With r²SCAN, we obtain for LaTa4O12 in Im-3m a DOS near E_F (about ±0.4 eV) of 0.378 states/eV per atom.

Calculations on Zr₂V₃W intermetallic in R-3m, no. 166 with HSE06 yield a DOS near E_F (about ±0.4 eV) of 1.126 states/eV per atom.

Calculations on Nb₁₄WFe intermetallic in P4/mmm, no. 123 with LDA yield a DOS near E_F (about ±0.4 eV) of 1.170 states/eV per atom.

With LDA, we obtain for the point defect Va_Pt⁰ (site 2 of 3) in Pt₅Cu₃ intermetallic in R-3m, no. 166 (32-atom simulation cell) a DOS near E_F (about ±0.4 eV) of 0.711 states/eV per atom.